[PET-MAD-S 1.6 (machine-learned potential)] ScInGaN3 [P3m1]: elastic constant C44 = 43.65 GPa, Poisson's ratio (Hill average) = 0.325, longitudinal speed of sound in a polycrystal = 6.427 km/s, transverse speed of sound in a polycrystal = 3.275 km/s, elastic Debye temperature = 455.4 K
[SevenNet-0 (machine-learned potential)] In4AsSb3 [#160]: formation energy = -0.13 eV/atom
[r²SCAN] platinum (Pt): density of states within about 0.2 eV of the Fermi level = 1.762 states/eV per atom, mean Fermi velocity = 4.317 10⁵ m/s, shear modulus (Hill average) = 51.16 GPa, Young's modulus (Hill average) = 144.5 GPa, elastic constant C11 = 332.1 GPa, elastic constant C12 = 245.0 GPa [experiment: shear modulus 63 GPa, Young's modulus 172 GPa (293 K), C11 347 GPa (cubic, single crystal, 298 K), C12 250.7 GPa (single crystal, 300 K)]
[PET-OMat-S (machine-learned potential)] RuPtGeSi [#4]: bulk modulus = 190 GPa